{"formula": "Sn3TiS8", "sg": "P3m1", "case": "As at the S position (site 6 of 8), 1 in 24", "xc": "HSE06+D3(BJ)", "remark": "doubtful: the k-mesh, or the interpolation on it, may be too coarse", "calculated largest gap near EF [eV]": 0.879, "total spin magnetic moment of the cell [Bohr magnetons]": 0.000, "largest atomic spin magnetic moment [Bohr magnetons]": 0.000}
{"formula": "AlZn4La5", "sg": "P4/mmm", "xc": "DFT-HSE06", "remark": "doubtful: it includes the strain energy of another functional's geometry", "formation energy [eV per atom]": -0.35}
{"formula": "Zr2Co2Sn", "sg": "Cmmm", "case": "(100) surface, 5.8 Å film", "xc": "DFT-HSE06", "remark": "doubtful: it includes the strain energy of another functional's geometry", "surface energy [J m⁻²]": 1.95}
{"formula": "Ag2ThBa2Se5", "sg": "C2/m", "case": "(010) surface, 8.7 Å film", "xc": "MS1", "ionization energy [eV]": 4.75}
{"formula": "In6Ir4Sr", "sg": "I-42m", "case": "(001) surface, 10.0 Å film", "xc": "DFT-r2SCAN", "E_vac − EF [eV]": 4.21}
{"formula": "RhCs2F4Cl2", "sg": "I4/mmm", "case": "(100) surface, 13.8 Å film", "xc": "BEEF-vdW", "CBM depth below vacuum [eV]": 6.40}
{"formula": "Ga2ZnSe4", "sg": "P-42m", "case": "Bi at the Se position, 1 in 16", "xc": "GW (G0W0@r2SCAN)", "calculated largest gap near EF [eV]": 0.761, "calculated HOMO-LUMO energy gap ΔEHL [eV]": 0.761, "experiment": "undoped Ga2ZnSe4 (phase not stated): band gap = 2.2 eV (298 K, approximate)"}
{"formula": "Sc3GaCN", "sg": "P-3m1", "case": "W substituting for Sc (next to 3 C), 1 in 18", "xc": "DFT-r2SCAN", "density of states within about 0.4 eV of the Fermi energy [states/eV per atom]": 0.364}
{"formula": "ZrMgSb2", "sg": "P-3m1", "case": "Ag at the Mg position, 1 in 9", "xc": "DFT (LDA)", "remark": "doubtful: it includes the strain energy of another functional's geometry", "energy of substitution [eV]": 0.90}
{"formula": "Mg2Mo3O8", "sg": "P63mc", "case": "Be substituting for Mg (4-fold site), 1 in 4", "xc": "DFT-HSE06", "remark": "doubtful: this method may have relaxed the cell to another structure than the given one", "calculated largest gap near EF [eV]": 1.917, "calculated HOMO-LUMO energy gap ΔEHL [eV]": 1.917}
{"formula": "Ag8Y", "sg": "I4/mmm", "case": "(110) surface, 6.2 Å film", "xc": "DFT-PBEsol", "density of states within about 0.2 eV of the Fermi energy [states/eV per atom]": 0.399}
{"formula": "Sc7Y7Te2Se12", "sg": "R3", "case": "far pair", "xc": "PET-MAD-S 1.6 (machine-learned potential)", "remark": "doubtful: the cell, or its vacuum, may be too small for this result", "defect pairing energy (negative when pairing is favourable) [eV]": -0.071}